{"compound": "TaMnCoRh", "space_group": "I-4m2", "method": "DFT-LDA", "remark": "doubtful: it includes the strain energy of another functional's geometry", "heat of formation [eV atom⁻¹]": -0.21}
{"compound": "FeRh2Ga", "space_group": "P4/mmm", "method": "PET-OMat-S (machine-learned potential)", "heat of formation [eV atom⁻¹]": -0.38}
{"compound": "C6H6B2F2O4", "space_group": "P-1", "method": "r2SCAN+D3(BJ)", "heat of formation [eV atom⁻¹]": -0.97}
{"compound": "AsCuK4LiP", "space_group": "Cm", "method": "DFT (PBEsol)", "heat of formation [eV atom⁻¹]": -0.38}
{"compound": "TiMoTaC3", "space_group": "P3m1", "method": "DFT-LDA", "remark": "doubtful: it includes the strain energy of another functional's geometry", "heat of formation [eV atom⁻¹]": -0.56}
{"compound": "As3Ga2In2Sb", "space_group": "P3m1", "method": "PET-OMat-S (machine-learned potential)", "heat of formation [eV atom⁻¹]": -0.21}
{"compound": "BiCsSe2", "space_group": "R3m", "method": "DFT-LDA", "heat of formation [eV atom⁻¹]": -0.80}
{"compound": "CoPt5Zn4", "space_group": "P4/mmm", "method": "DFT (PBEsol)", "heat of formation [eV atom⁻¹]": -0.45}
{"compound": "CrPt6Sb", "space_group": "P4/mmm", "method": "r2SCAN meta-GGA", "heat of formation [eV atom⁻¹]": -0.25}
{"compound": "NaO2Tb", "space_group": "R-3m", "method": "MACE-MPA-0 (machine-learned potential)", "heat of formation [eV atom⁻¹]": -2.92}
{"compound": "MgPbBi2", "space_group": "P4/mmm", "method": "PET-OMat-S (machine-learned potential)", "heat of formation [eV atom⁻¹]": 0.00}
{"compound": "Se4Sn5Te", "space_group": "I4/mmm", "method": "DFT (PBEsol)", "heat of formation [eV atom⁻¹]": -0.40}